First-principles data

r2SCAN+rVV10 run on Pt(111) (clean surface), Al atom (in C4H10AlO; bonded to O and C, and to 2 Pt of the surface) of the adsorbed product of the step AlMe2(OiPr) → AlMe(OiPr)* + Me*, coverage 0.94 per nm² (remark: the program warned about the relaxation's electronic state; the product may have lower forms) finished: d_Al-O = 1.79 Å, d_Al-C = 1.95 Å, shortest Al–Pt_surf bond distance = 2.46 Å, distance from Al to the farthest surface Pt atom bonded to it = 2.47 Å, height above the topmost non-hydrogen atom of the adsorbate-free surface = 2.0 Å